{"compound": "Fe2CoPt(010) surface", "space_group": "Immm, orthorhombic", "system": "6.4 Å film", "method": "r2SCAN meta-GGA", "WF [eV]": 4.9}
{"compound": "RuNiAl2(110) surface", "space_group": "P4/mmm, tetragonal", "system": "8.5 Å film", "method": "DFT (PBE)", "WF [eV]": 4.8}